Computed values

PtCoGe(112̄0) slab [No. 156], 4.0 Å thick / HSE06 hybrid DFT / N(E) within ~0.2 eV of EF 0.289 states/eV per atom / spin polarization around the Fermi energy 28.18 % / largest single-site spin moment (m_max) 2.327 μB
trinickel aluminide(100) slab [No. 59], 8.1 Å thick / HSE06 hybrid DFT / N(E) within ~0.2 eV of EF 0.587 states/eV per atom
HfIr₂In(100) slab [No. 139], 4.3 Å thick / DFT (PBEsol) (remark: doubtful) / N(E) within ~0.2 eV of EF 0.787 states/eV per atom
UNI [No. 129] / LDA+U (remark: doubtful) / N(E) within ~0.2 eV of EF 0.350 states/eV per atom / spin polarization around the Fermi energy 100 %
WMo₂Al₈(100) slab [No. 12], 4.5 Å thick / r²SCAN+SOC / N(E) within ~0.2 eV of EF 0.480 states/eV per atom
Nb₄V₂Mo₃(101̄0) slab [No. 164], 7.8 Å thick / HISS / N(E) within ~0.2 eV of EF 0.762 states/eV per atom
La3Ni2N3P2 [I4/mmm] / vdW-DF3-opt2 / N(E) within ~0.2 eV of EF 0.334 states/eV per atom
monoclinic RhBi₂(001) slab, 6.2 Å thick / HSE06 hybrid DFT / N(E) within ~0.2 eV of EF 0.306 states/eV per atom